Simulation summary

r2SCAN0 gives NaCaP (space group P-62m) a calculated least direct gap of 2.99 eV, a density of 2.31 g/cm³ and an energy above competing phases of 27 meV/atom.
PBEsol, from the optical spectrum gives tetragonal Pd2InAl (space group P4/mmm) (wavelength: 555, thickness: 200) a plasma energy of the free electrons of 7.32 eV.
a learned potential predicts that tetragonal Be2GeSiP4 (space group I-4) (pair: Ge Si) has a cost of the cheapest exchange of two atoms by a learned potential, in cells that it relaxed and DFT didn't of 0.01 eV and a height of the lowest other order in the smallest cells, or in any if it lies clearly below the crystal, by a learned potential, in cells that it relaxed and DFT didn't of 0.0 meV per atom.
Ziman's formula (on r2SCAN's electron-phonon coupling, with PBEsol's spin-orbit correction) predicts that tetragonal HfAu (space group P4/nmm) has a rise of the phonon-limited resistivity with temperature at 300 K in r2SCAN, with any correction for spin-orbit coupling of 0.348 % per K.